| Formula | Symmetry | Functional | Remark | Result |
|---|---|---|---|---|
| Sc5Pt2Au | Pbam | DFT-r2SCAN | - | interband ε2 (3 eV) 9.1; interband ε2 (5 eV) 7.8 |
| Y2Mo3Ge4 | P21/c | DFT-r2SCAN | - | field gradient Vzz (Y) 2.37 ×10²¹ V/m²; field gradient's asymmetry (Y) 0.72 |
| La<sub>3</sub>Sb<sub>3</sub>N | C2/m | r²SCAN+rVV10 | - | nearest neighbours (La–N) 2.29 Å; nearest neighbours (Sb–Sb) 2.82 Å; nearest neighbours (La–Sb) 3.25 Å |
| Ru<sub>3</sub>Mo | Pmmn | DFT-r2SCAN | - | nearest neighbours (Mo–Ru) 2.63 Å; nearest neighbours (Ru–Ru) 2.67 Å |
| Nd3TaO7 | C2221 | DFT-r2SCAN | - | distance to the next valence band 0.03 eV |
| SrAs4 | P41212 | r²SCAN+rVV10 | - | elastic constant (C11) 38.1 GPa; elastic constant (C12) 27.3 GPa; elastic constant (C13) 31.4 GPa; elastic constant (C33) 63.0 GPa; elastic constant (C44) 11.4 GPa; elastic constant (C66) 19.3 GPa |
| Zr<sub>5</sub>S<sub>8</sub> | R-3m | DFT-r2SCAN | - | plasma frequency 3.66 eV; rms Fermi velocity 5.87 ×10⁵ m/s; resistivity times mean free path 22.8 ×10⁻¹⁶ Ω m²; lowest plasma frequency 3.47 eV; highest plasma frequency 3.75 eV; resistivity times mean free path along best axis 21.7 ×10⁻¹⁶ Ω m² |
| RuCoCaO<sub>6</sub> | P312 | r²SCAN+U shifted to the HSE06 gap | - | refractive index at 589 nm (across c) 3.77; refractive index at 589 nm (along c) 1.94 |
| Mn<sub>2</sub>EuGeN | Cmcm | DFT-r2SCAN | - | nearest neighbours (Mn–N) 1.88 Å; nearest neighbours (Mn–Ge) 2.53 Å; nearest neighbours (Eu–N) 2.68 Å |
| Zn<sub>2</sub>Ag<sub>4</sub>Mg<sub>5</sub> | P-1 | DFT-r2SCAN | - | interband ε2 (0.5 eV) 58; interband ε2 (0.75 eV) 22; interband ε2 (1 eV) 20; interband ε2 (1.25 eV) 18; interband ε2 (1.5 eV) 20; interband ε2 (2 eV) 27 |
| MoCrIr6 | P4/mmm | DFT-r2SCAN | - | quadrupole coupling size (Cr) 0.982 MHz; highest NQR line (Cr) 0.491 MHz |
| Be<sub>2</sub>Si<sub>2</sub>AsP<sub>3</sub> | C2 | DFT-r2SCAN | - | electron mass (at 10° from the normal to the bc plane) 0.26 m_e; electron mass (along b) 0.56 m_e; electron mass (at 10° from c) 0.58 m_e |
| In<sub>3</sub>AuAgPtY<sub>3</sub> | P-6 | DFT-r2SCAN | - | width of hyperbolic range 0.15 eV; mean interband ε2 from 800 to 2500 nm 28 |
| Pt<sub>4</sub>MgLa<sub>2</sub>Si<sub>3</sub> | P-4m2 | DFT-r2SCAN | metallic, and in good metals electrons carry most of the heat | bulk over shear modulus 3.29; longitudinal sound speed 4.31 km/s; transverse sound speed 2.01 km/s; mean sound speed 2.26 km/s; Debye temperature 253 K; minimum lattice thermal conductivity 0.65 W/(m K) |
| UWB4 | Cmmm | DFT-r2SCAN | - | mean Bader basin volume (U) 17.1 Å³; mean Bader basin volume (W) 13.2 Å³; mean Bader basin volume (B) 8.3 Å³ |
| InRu<sub>5</sub>V<sub>4</sub> | P4/mmm | DFT-r2SCAN | - | elastic constant (C11) 362 GPa; elastic constant (C12) 164 GPa; elastic constant (C13) 173 GPa; elastic constant (C33) 289 GPa; elastic constant (C44) 104 GPa; elastic constant (C66) 103 GPa |
| alpha-vanadium(IV) oxide sulfate | P4/n | r²SCAN+U+rVV10 | - | field gradient Vzz (V) 5.07 ×10²¹ V/m²; field gradient's asymmetry (V) 0.00; quadrupole coupling size (V) 6.38 MHz; highest NQR line (V) 1.37 MHz; field gradient Vzz (S) 2.02 ×10²¹ V/m²; field gradient's asymmetry (S) 0.00 |
| Mo<sub>4</sub>Co<sub>5</sub>Na<sub>2</sub>O<sub>16</sub>Cl<sub>4</sub> | P-1 | DFT-HSE06 | - | calculated band gap 3.52 eV |
| TiMnIr2 | P4/mmm | DFT-r2SCAN | - | volume 14.3 Å³/atom |
| Si<sub>3</sub>As<sub>4</sub> | P-43m | DFT-r2SCAN | - | mean electron mass 0.38 m_e |
| CoLaSeO<sub>6</sub> | P312 | r²SCAN+U | - | field gradient Vzz (La) -20.2 ×10²¹ V/m²; field gradient's asymmetry (La) 0.00; quadrupole coupling size (La) 100 MHz; highest NQR line (La) 21.5 MHz; field gradient Vzz (Co) 0.71 ×10²¹ V/m²; field gradient's asymmetry (Co) 0.00 |
| PuAgRbCl<sub>6</sub> | P-31c | r²SCAN+rVV10 | - | sizes of spin moments (with spin-orbit coupling, Pu) 3.68 μB; net spin moment (with spin-orbit coupling) 3.84 μB per formula unit |
| La2AgC | Cmcm | DFT-r2SCAN | - | unscreened plasma energy of free electrons 3.11 eV; least unscreened plasma energy over polarisations 1.86 eV; lowest plasmon 11.30 eV; sunlight absorbed by an opaque piece 50 %; daylight through a 10 nm film 25 %; width of hyperbolic range 0.00 eV |
| C9H6O4Zn | P21/c | r²SCAN+rVV10 shifted to the HSE06 gap | - | refractive index at long wavelengths 1.80; electronic permittivity 3.24; refractive index at 589 nm 1.85; birefringence at long wavelengths 0.218; birefringence at 589 nm 0.250; Abbe number 20 |
| ZnRh<sub>4</sub>Ca<sub>2</sub>Ge<sub>3</sub> | P-4m2 | DFT-r2SCAN | - | mean Bader basin volume (Ca) 13.3 Å³; mean Bader basin volume (Rh) 21.2 Å³; mean Bader basin volume (Zn) 14.0 Å³; mean Bader basin volume (Ge) 17.2 Å³ |
| AlZnGd | P6<sub>3</sub>/mmc | DFT-r2SCAN | - | mean Bader charge (Gd) 1.36 e; mean Bader charge (Zn) -1.30 e; mean Bader charge (Al) -0.05 e |
| AgLaSe<sub>2</sub> | R-3m | r²SCAN+rVV10 | - | distance to the next valence band 0.18 eV |
| Sr<sub>5</sub>SiSb<sub>2</sub> | Pnma | r²SCAN+rVV10 | - | shear modulus 21.2 GPa; Young's modulus 51.7 GPa; Poisson ratio 0.22; density 4.15 g/cm³; hydrostatic bulk modulus 28.9 GPa; universal anisotropy index 0.44 |
| Rh<sub>5</sub>RbS<sub>8</sub> | C2/m | DFT-r2SCAN | - | hole mass (at 17° from a) 0.69 m_e; hole mass (along b) 5.1 m_e; hole mass (at 17° from the normal to the ab plane) 6.9 m_e |
| ZrCaP<sub>2</sub> | R-3m | DFT-r2SCAN | - | states at the Fermi level 0.11 per eV per atom |
| CoFeV4O12 | P1 | r²SCAN+U | - | electrons per atom (filled shells, O 2p) 4.8; band centre from the valence band top (filled shells, O 2p) -4.17 eV |
| PbTlI<sub>2</sub>Br | Cmcm | r²SCAN+rVV10 shifted to the HSE06 gap | - | onset of direct absorption at 1 per μm 3.20 eV; calculated onset above band gap 0.19 eV; onset of direct absorption at 10 per μm 3.61 eV; direct absorption at 589 nm 0.00 per μm; efficiency of an ideal solar cell 0.5 μm thick by direct absorption 3.1 % |